{"formula": "hydroxylated hexagonal La2O3(0001), with 10.0 OH per nm²", "case": "reaction [C6H6N]* + MoCl5 → Cl* + [C6H6N]MoCl4 at a full inhibitor layer of aniline (bound by aniline + OH* → C6H6N* + H2O; 3.3 per nm²), less one molecule per cell,, 1.20 nm² cell, gas at 10 Pa", "xc": "transition-state theory on rev-vdW-DF2//r2SCAN+rVV10", "remark": "not checked against measurements; the adsorbed precursor is ionized, so this holds only at about one per cell; the slab has a lower form; the surface has many forms, and lower ones may exist; with estimated vibrations", "log10 of the rate constant of the reaction from the adsorbed state in s⁻¹ (400 °C)": 10.1}
{"formula": "a-SiO2 (4.1 OH/nm²)", "case": "reaction [C8H17O3P]H* + MoCl5 → [C8H17O3P]MoCl4* + HCl at a full inhibitor layer of octylphosphonic acid (bound by OctPO3H2 + OH* → PC8H18O3* + H2O; 4.1 per nm²), less one molecule per cell,, 1.45 nm² supercell, gas pressure 10 Pa", "xc": "transition-state theory on HSE06-D3(BJ)//r2SCAN+rVV10", "remark": "not checked against measurements; from a constrained structure, not a true saddle; one patch of a glass that a learned potential made; the products lie above the transition state; the reference layer relaxed to a lower form; the slab has a lower form; with estimated vibrations", "log10 of the rate constant of the reaction from the adsorbed state in s⁻¹ (400 °C)": 2.3}
{"formula": "bare Cu(111)", "case": "reaction Ru(EtCp)2 → Ru(EtCp)* + EtCp* (Ru(EtCp)2 = bis(ethylcyclopentadienyl)ruthenium) at a full inhibitor layer of butyltrihydroxysilane (bound by Si(nBu)(OH)3 → SiC4H11O3* + ½ H2; 5.4 per nm²), less one molecule per cell,, 1.48 nm² cell, gas at 10 Pa", "xc": "transition-state theory on optB88-vdW//r2SCAN+rVV10", "remark": "not checked against measurements; a surface atom is drawn up, over an unknown barrier; from a constrained structure, not a true saddle; the inhibitors move aside, over an unknown barrier; the reference layer relaxed to a lower form; with estimated vibrations", "log10 of the rate constant of the reaction from the adsorbed state in s⁻¹ (250 °C)": -20.0}
{"formula": "amorphous HfO2 with 6.7 OH per nm²", "case": "reaction O-[C3H7Cl2Si]* + HfCl4 → O-HfCl3* + [C3H7Cl2Si]Cl* at a full inhibitor layer of trichloro(propyl)silane (bound by Si(nPr)Cl3 + H* → SiC3H7Cl2* + HCl; 2.5 per nm²), less one molecule per cell,, 1.19 nm² cell, gas at 10 Pa", "xc": "transition-state theory on HSE06-D3(BJ)//r2SCAN+rVV10", "remark": "not checked against measurements; an unconfirmed saddle; one patch of a glass that a learned potential made; with estimated vibrations", "log10 of the rate constant of the reaction from the adsorbed state in s⁻¹ (250 °C)": -2.3}
{"formula": "hydroxylated monoclinic ZrO2(-111), with 4.5 bridging OH per nm², carrying the product of Ru(chd)(CO)3 → Ru(chd)(CO)2* + CO", "case": "reaction Ru(chd)(CO)2* + H2 → RuH(CO)2(chd·H)*, 1.33 nm² supercell, gas pressure 10 Pa", "xc": "transition-state theory on ωB97M-V//r2SCAN+rVV10", "remark": "not checked against measurements; other bonds change too; the adsorbed and transition states count from slightly different forms of the surface; the reference surface relaxed to a lower form; the saddle may be that of another motion; with estimated vibrations", "log10 of the rate constant of the reaction from the adsorbed state in s⁻¹ (250 °C)": 4.7}
{"formula": "clean Ru(0001)", "case": "reaction [C2H5O]* + HfCl4 → Cl* + [C2H5O]HfCl3 at a full inhibitor layer of ethanol (bound by EtOH → C2H5O* + ½ H2; 5.7 per nm²), 1.57 nm² supercell, gas pressure 10 Pa", "xc": "transition-state theory on optB88-vdW//r2SCAN+rVV10", "remark": "not checked against measurements; a lower path may exist; from a constrained structure, not a true saddle; the top may be a constrained point on the way into the layer; with estimated vibrations", "log10 of the rate constant of the reaction from the adsorbed state in s⁻¹ (250 °C)": 9.2}
{"formula": "Si0.5Ge0.5(100)-(2×1), with one H on each dimer atom", "case": "reaction Ge-H* + MoO2Cl2 → Ge-(MoO2Cl2·H)*, 1.22 nm² cell, gas at 10 Pa", "xc": "transition-state theory on HSE06-D3(BJ)//r2SCAN+rVV10", "remark": "r2SCAN+rVV10 missed its lab check on sticking probabilities; one random arrangement of the alloy; with estimated vibrations", "log10 of the rate constant of the reaction from the adsorbed state in s⁻¹ (250 °C)": 2.6}
{"formula": "clean W(110)", "case": "reaction MoO2Br2 → MoO2Br2* (between the inhibitors) at a full inhibitor layer of butanethiol (bound by BuSH → C4H9S* + ½ H2; 6.1 per nm²), less one molecule per cell,, 1.48 nm² supercell, gas pressure 10 Pa", "xc": "transition-state theory on rev-vdW-DF2//r2SCAN+rVV10", "remark": "not checked against measurements; from a constrained structure, not a true saddle; the adsorbed precursor is ionized, so this holds only at about one per cell; the inhibitors move aside, over an unknown barrier; the reference layer relaxed to a lower form; the top may be a constrained point on the way into the layer; with estimated vibrations", "log10 of the rate constant of the reaction from the adsorbed state in s⁻¹ (400 °C)": 6.7}
{"formula": "clean Rh(111)", "case": "reaction MoOCl4 → MoCl4* + O*, 0.99 nm² supercell, gas pressure 10 Pa", "xc": "transition-state theory on rev-vdW-DF2//r2SCAN+rVV10", "remark": "this method missed its lab check on sticking probabilities; a lower path may exist; a lower, reacted state exists; its electronic state is in doubt; r2SCAN+rVV10's magnetism here may be an artefact; with estimated vibrations", "log10 of the rate constant of the reaction from the adsorbed state in s⁻¹ (250 °C)": 4.0}
{"formula": "bare Mo(110)", "case": "reaction [C5H14NSi]* + Mo(MeCp)(CO)2(NO) → MeCp* + [C5H14NSi]Mo(CO)2(NO)* (Mo(MeCp)(CO)2(NO) = dicarbonyl(methylcyclopentadienyl)(nitrosyl)molybdenum) at a full inhibitor layer of (dimethylamino)trimethylsilane (bound by SiMe3(NMe2) → SiC5H14N* + ½ H2; 2.0 per nm²), 1.54 nm² cell, gas at 10 Pa", "xc": "transition-state theory on optB88-vdW//r2SCAN+rVV10", "remark": "not checked against measurements; from a constrained structure, not a true saddle; with estimated vibrations", "log10 of the rate constant of the reaction from the adsorbed state in s⁻¹ (250 °C)": -10.6}
{"formula": "clean (100)-oriented TiN surface", "case": "reaction [C6H5O]* + MoCl5 → Cl* + [C6H5O]MoCl4 at a full inhibitor layer of phenol (bound by phenol → C6H5O* + ½ H2; 5.6 per nm²), 1.78 nm² supercell, gas pressure 10 Pa", "xc": "transition-state theory on optB88-vdW//r2SCAN+rVV10", "remark": "not checked against measurements; from a constrained structure, not a true saddle; its electronic state is in doubt; the adsorbed precursor is ionized, so this holds only at about one per cell; with estimated vibrations", "log10 of the rate constant of the reaction from the adsorbed state in s⁻¹ (400 °C)": -37.1}
{"formula": "a-Al2O3 (7.2 OH/nm²)", "case": "reaction WOCl4 → WOCl3* + Cl* at a full inhibitor layer of aniline (bound by aniline + OH* → C6H6N* + H2O; 4.5 per nm²), 1.11 nm² supercell, gas pressure 10 Pa", "xc": "transition-state theory on optB88-vdW//r2SCAN+rVV10", "remark": "not checked against measurements; from a constrained structure, not a true saddle; one patch of a glass that a learned potential made; the slab has a lower form; with estimated vibrations", "log10 of the rate constant of the reaction from the adsorbed state in s⁻¹ (400 °C)": -22.2}